[r²SCAN] rhombohedral Ca₃GeN₃ in R-3, P replacing N, 1/12 substitution: calculated widest band gap in the vicinity of the Fermi level = 0.820 eV, calculated electronic gap between occupied and empty levels = 0.820 eV
[EAM (force field)] NiAgCu5 in R3m, (11-20) surface, 5.2 Å film: E_surf = 1.52 J/m^2
[HISS] orthorhombic ZrPtSi₂ in Cmcm: DOS near E_F (about ±0.2 eV) = 0.144 states/eV per atom
[LDA] Nb4W5 in I4/mmm, (100) surface, 9.6 Å film (remark: doubtful: it includes the strain energy of another functional's geometry): E_surf = 4.15 J/m^2
[LDA] tilasite (CaMgAsO₄F), Ge replacing As, 1/4 substitution: total magnetic moment per cell = 1 μ_B, max. atomic spin moment m_s = 0.375 μ_B
[optB88-vdW] cubic IrRh₃ in Pm-3m: DOS near E_F (about ±0.2 eV) = 1.229 states/eV per atom, Fermi velocity averaged over the Fermi surface = 5.285 10⁵ m/s
[GGA-PBEsol] tetragonal Nb₂VC₂ in P4/mbm: atomic volume = 10.9 A^3/atom
[evGW0@r²SCAN] SnPtO4 in I41md, S substituting for O (next to 1 Pt and 2 Sn), 1 in 16: calculated widest band gap in the vicinity of the Fermi level = 2.227 eV, calculated electronic gap between occupied and empty levels = 2.227 eV
[TM] orthorhombic YWN₃(100) surface in Ama2, 5.6 Å thick (remark: doubtful: it includes the strain energy of another functional's geometry): E_surf = 1.61 J/m^2
[HSE] tetragonal Y₄BiTe₃ in I4/mmm, neutral Y vacancy (next to 1 Bi and 5 Te), 40-site supercell, all Δμ = 0 relative to the elemental phases (remark: doubtful: it includes the strain energy of another functional's geometry): energy of formation = 0.36 eV
[r²SCAN] Cs3IrF6 in C2/m, (010) surface, 12.8 Å film: E_surf = 0.28 J/m^2
[GGA-PBEsol] Ga2S2Te, I substituting for Te in a sheet, 1 in 12: DOS near E_F (about ±0.4 eV) = 0.247 states/eV per atom